First-principles data

Calculations on LaScO3 [R-3c] (at 6 GPa) with LDA yield a direction-averaged hole mass mh (harmonic mean) of 0.800 m₀.
Calculations on BaSrHf2O6 [P42/mcm] with PBE (remark: doubtful) yield a direction-averaged hole mass mh (harmonic mean) of 2.240 m₀.
Calculations on Mg4HgO5 [Immm, orthorhombic] with PBE yield a direction-averaged hole mass mh (harmonic mean) of 2.116 m₀.
Calculations on Al3As2Sb [Imm2, orthorhombic] with rev-vdW-DF2 (remark: doubtful) yield a direction-averaged hole mass mh (harmonic mean) of 0.210 m₀.
Calculations on LuYO3 [P3m1, trigonal] (fixed LaYO3 cell) with PBEsol yield a direction-averaged hole mass mh (harmonic mean) of 0.890 m₀.
With PBEsol, we obtain for Cd3HgS2Se2 [Pmm2] (+0.75% biaxial strain in the (100) plane) (remark: doubtful: the gap is so narrow that the bands may be inverted) a direction-averaged hole mass mh (harmonic mean) of 0.086 m₀.
With GLLB-SC, we obtain for PbCdF4 [P4/mmm, tetragonal] (uniaxial ε_[110] = +3%, ε⊥ = 0) (remark: doubtful) a direction-averaged hole mass mh (harmonic mean) of 2.957 m₀.
Calculations on Mg5ZnO6 [P31m, trigonal] ((10-10) biaxial strain, ε∥ = +3%, ε⊥ = 0) with PBEsol (remark: doubtful) yield a direction-averaged hole mass mh (harmonic mean) of 1.160 m₀.